Calculated properties

PBEsol run on Pd/Pd(100), single adatom finished: nearest-neighbor Pd distance at the saddle point of the minimum-barrier hop = 2.48 angstrom, zTS − z_top(clean) for the lowest-barrier hop = 1.90 angstrom, Bader charge at the saddle point of the lowest-barrier hop = 0.02 e, absolute Hirshfeld spin moment of the adatom at the saddle point of the easiest hop = 0.00 Bohr magnetons
r2SCAN+rVV10 run on lone Cu adatom on two epitaxial Pd monolayers strained to the in-plane lattice of the underlying Ru(0001) (remark: the added element's arrangement is assumed) finished: shortest distance to an Pd atom at the most stable adsorption site = 2.46 angstrom, zad − z_top(clean) at the lowest-energy site = 1.87 angstrom, q_Bader at the most stable adsorption site = 0.27 e, adatom spin moment magnitude (Hirshfeld) at the preferred adsorption site = 0.00 Bohr magnetons, hcp versus fcc hollow energy difference, hcp minus fcc = 0.018 eV